Simulation summary

Within r2SCAN, CaPb₂As₂O₆ [C2/m, monoclinic] is found to have an effective mass of electrons at an angle of 10° to the crystallographic c axis of 0.38 m_e, a conduction-band effective mass along b of 0.66 m_e and an effective electron mass at 10° to the a* axis of 1.3 m_e.

Rb3TlCe3S8 [R-3m] was studied in r²SCAN+rVV10, where its total magnetic moment per atom equals 0.12 μB/atom.

Ra₂Nb₂O₇ [Cmc2₁, orthorhombic] was studied in r2SCAN, where its formation energy from the elements equals -3.10 eV atom⁻¹.

Na₂SrPbF₆ [R3, rhombohedral] was studied in r2SCAN, where its energy offset between the first and second valence bands equals 1.48 eV.

SrNi₄C [P6/mmm, hexagonal] was studied in r2SCAN, where its nearest-neighbour bond length d(Ni–C) equals 1.96 Å, its shortest Ni–Ni bond length equals 2.53 Å and its nearest-neighbour bond length d(Sr–Ni) equals 2.87 Å.

axinite-(Fe) (Ca₂FeAl₂HSi₄BO₁₆) was studied in r²SCAN+U, where its elastic constant C11 equals 239 GPa, its elastic constant C12 equals 82.4 GPa, its elastic constant C13 equals 74.8 GPa, its elastic constant C22 equals 215 GPa, its elastic constant C23 equals 73.7 GPa and its elastic constant C33 equals 200 GPa.

Within r2SCAN, SrRh12Si6 [R-3m] is found to have a ħω_p of 3.10 eV, a square root of the mean-square Fermi velocity of 3.38 ×10⁵ m/s, an electrical resistivity times electron MFP of 18.6 ×10⁻¹⁶ Ω m², a smallest principal plasma frequency of 3.09 eV, a ħω_p (max) of 3.13 eV and a resistivity–mean free path product along the best axis of 18.4 ×10⁻¹⁶ Ω m².

CsKU2O7 [P4/mmm] was studied in r2SCAN, where its formation energy from the elements equals -3.02 eV atom⁻¹.